When Na2Hf2O5 in C2/m is calculated with r2SCAN+D3(BJ)-ATM, the me* is 0.53 m_e. When SrPb4Se5 in Immm is calculated with PBEsol (remark: doubtful), the me* is 0.29 m_e. When Cd2Mn2SeTe3 in P3m1 is calculated with r2SCAN (remark: not the ground state), the me* is 0.11 m_e. When CaZnTa2N2O4 in I-42m is calculated with r2SCAN, the me* is 0.49 m_e. When CsLi2RhCl6 in R-3 is calculated with vdW-DF3-opt2, the me* is 2.48 m_e. When BeCdZn3Se5 in Imm2 is calculated with PBEsol, the me* is 0.11 m_e. We ran TASK on AgCuZnSiTe2Se2 in P1 and found that its me* is 0.17 m_e. When MgCd5S2Te4 in P3m1 is calculated with r2SCAN, the me* is 0.13 m_e. When BaRaCaWO6 in F-43m is calculated with PBEsol+D3(BJ), the me* is 0.75 m_e. When AlNbO4 in I4_1md is calculated with TM, the me* is 2.12 m_e. We ran r2SCAN on SrBaNI in P63mc and found that its me* is 0.71 m_e. We ran HLE17 on Zr2Pt2SnSi in R3m and found that its me* is 0.90 m_e. When HgGa2Se2 in R-3m is calculated with PBEsol, the me* is 0.11 m_e. When KMg4As3 in R-3m is calculated with mTASK, the me* is 0.37 m_e. We ran HLE16 on Mg2CuInS4 in I-42m and found that its me* is 0.39 m_e. When CsBe2Cl5 in C2 is calculated with HSE06, the me* is 0.43 m_e.